Calculated properties

## the gas-phase dissociation Fe(iPr-amd)⁻ → Fe + iPr-amd⁻, iPr-amd: N,N'-diisopropylacetamidinato
ωB97M-V//ωB97X-D3(BJ) results
remark: not checked against measurements
fragmentation energy at 0 K: 1.32 eV

## reaction LuH⁺(g) → Lu⁺(g) + H(g)
ωB97M-V//ωB97X-D3(BJ) results
remark: not checked against measurements
fragmentation energy at 0 K: 1.62 eV

## VOCl⁻ + Cl dissociation channel of isolated VOCl2⁻
ωB97M-V//ωB97X-D3(BJ) results
remark: not checked against measurements
fragmentation energy at 0 K: 5.19 eV

## NH⁻ + Cl dissociation channel of isolated NHCl⁻
ωB97M-V//ωB97X-D3(BJ) results
remark: not checked against measurements
fragmentation energy at 0 K: 3.61 eV

## gas-phase dissociation NiCp⁻ → Ni + Cp⁻
ωB97M-V//ωB97X-D3(BJ) results
remark: not checked against measurements; a ground state's spin is unsure
fragmentation energy at 0 K: 1.76 eV

## Al(PH3)⁻ + Cl dissociation channel of isolated AlCl(PH3)⁻
ωB97M-V//ωB97X-D3(BJ) results
remark: not checked against measurements
fragmentation energy at 0 K: 4.86 eV

## Cl⁺ elimination from CrCl2⁺ in vacuum to yield CrCl
ωB97M-V//ωB97X-D3(BJ) results
remark: not checked against measurements
fragmentation energy at 0 K: 6.98 eV

## the gas-phase dissociation Pd(allyl)F⁻ → Pd(allyl)⁻ (rearranged) + F
ωB97M-V//ωB97X-D3(BJ) results
remark: not checked against measurements
fragmentation energy at 0 K: 4.83 eV